Calculated properties

RPBE run on WS₂ (tungsten(IV) sulfide), nanosheet finished: CBM depth below vacuum = 3.77 eV
PBE+D3(BJ) run on Al₅P₄As(100) surface (space group I4̄, no. 82), film 8.7 angstroms in thickness finished: CBM depth below vacuum = 4.66 eV
DFT (PBE) run on zabuyelite (Li2CO3) (space group C2/c), (001) surface, 8.4 Å film finished: CBM depth below vacuum = 0.98 eV
DFT (r2SCAN) run on Ag2O, (111) film, about 11 Å thick, with Se for the outermost O finished: CBM depth below vacuum = 4.37 eV